Computed values

initially bare ZrN(100), after replacing 2.4 N per nm² by O, 0.84 nm² cell | r2SCAN+rVV10 (remark: from a provisional projection) | mean ICOHP of the intact back bonds to N before the modification (surface Zr bonded to 1 O of the added atoms) -3.51 eV | mean ICOHP of the intact back bonds to N after the modification (surface Zr bonded to 1 O of the added atoms) -3.66 eV